{"compound": "IrBe2Al", "space_group": "Fm-3m", "method": "r2SCAN", "B_0 [GPa]": 189}
{"compound": "Li10Lu10O19", "space_group": "Imm2", "method": "r2SCAN", "B_0 [GPa]": 109}
{"compound": "Ti6InGa", "space_group": "P-6m2", "method": "PBEsol", "B_0 [GPa]": 123}
{"compound": "TiPt2Zn", "space_group": "I4/mmm", "method": "r2SCAN", "B_0 [GPa]": 214}
{"compound": "Ti3WSi4As4", "space_group": "P4mm", "method": "r2SCAN", "B_0 [GPa]": 148}
{"compound": "LaHf2NbN4", "space_group": "P21/m", "method": "r2SCAN", "B_0 [GPa]": 219}
{"compound": "W5TcAs12", "space_group": "P1", "method": "r2SCAN", "B_0 [GPa]": 157}
{"compound": "ScPtAl", "space_group": "P63/mmc", "method": "r2SCAN", "B_0 [GPa]": 133}
{"compound": "vanadium(V) oxide", "space_group": "P4/n", "measured": "V2O5 (Pmmn): bulk modulus 50 GPa", "method": "r2SCAN+rVV10", "B_0 [GPa]": 40}
{"compound": "TlCu3Al4O12", "space_group": "Im-3", "method": "r2SCAN", "B_0 [GPa]": 229}
{"compound": "Ba4Fe3Cr(SO4)8", "space_group": "P-1", "method": "r2SCAN+U", "B_0 [GPa]": 40}
{"compound": "Hf3ZrAsN4Te", "space_group": "P3m1", "method": "r2SCAN", "B_0 [GPa]": 146}